{"compound": "CoMgCsH₆", "space_group": "P312", "method": "DFT (r2SCAN)", "Vzz(H) [×10²¹ V/m²]": 1.09, "(Vxx − Vyy)/Vzz at the H site": 0.43, "size of the H NMR quadrupolar coupling CQ [MHz]": 0.075, "highest H NQR frequency [MHz]": 0.065}
{"compound": "YGeS", "space_group": "I4/mmm", "method": "DFT (r2SCAN)", "Vzz(S) [×10²¹ V/m²]": -2.48, "(Vxx − Vyy)/Vzz at the S site": 0.00, "size of the S NMR quadrupolar coupling CQ [MHz]": 4.16, "highest S NQR frequency [MHz]": 2.08}
{"compound": "FeGeP6", "space_group": "C2/m", "method": "DFT (r2SCAN)", "Vzz(Fe) [×10²¹ V/m²]": -2.01, "(Vxx − Vyy)/Vzz at the Fe site": 0.91, "Vzz(Ge) [×10²¹ V/m²]": 2.32, "(Vxx − Vyy)/Vzz at the Ge site": 0.89, "size of the Ge NMR quadrupolar coupling CQ [MHz]": 11.0, "highest Ge NQR frequency [MHz]": 1.70}
{"compound": "Rh2VIn", "space_group": "P4/mmm", "method": "DFT (r2SCAN)", "Vzz(In) [×10²¹ V/m²]": -6.31, "(Vxx − Vyy)/Vzz at the In site": 0.14, "size of the In NMR quadrupolar coupling CQ [MHz]": 118, "highest In NQR frequency [MHz]": 19.6}
{"compound": "CaMg14NiO16", "space_group": "Pmmm", "method": "r2SCAN+U", "Vzz(Ca) [×10²¹ V/m²]": -4.27, "(Vxx − Vyy)/Vzz at the Ca site": 0.16, "size of the Ca NMR quadrupolar coupling CQ [MHz]": 4.21, "highest Ca NQR frequency [MHz]": 0.900, "Vzz(Ni) [×10²¹ V/m²]": -6.27, "(Vxx − Vyy)/Vzz at the Ni site": 0.09}
{"compound": "Ga₈Ca", "space_group": "I4/mmm", "method": "DFT (r2SCAN)", "Vzz(Ca) [×10²¹ V/m²]": 0.01}
{"compound": "KPrTe4", "space_group": "P4/nbm", "method": "r2SCAN+rVV10", "Vzz(K) [×10²¹ V/m²]": -0.26, "(Vxx − Vyy)/Vzz at the K site": 0.00, "size of the K NMR quadrupolar coupling CQ [MHz]": 0.381, "highest K NQR frequency [MHz]": 0.190, "Vzz(Te) [×10²¹ V/m²]": 72.6, "(Vxx − Vyy)/Vzz at the Te site": 0.15}
{"compound": "PdCaIO₆", "space_group": "P3̄1c", "method": "DFT (r2SCAN)", "Vzz(Ca) [×10²¹ V/m²]": -1.28, "(Vxx − Vyy)/Vzz at the Ca site": 0.51, "size of the Ca NMR quadrupolar coupling CQ [MHz]": 1.26, "highest Ca NQR frequency [MHz]": 0.263, "Vzz(I) [×10²¹ V/m²]": -3.03, "(Vxx − Vyy)/Vzz at the I site": 0.87}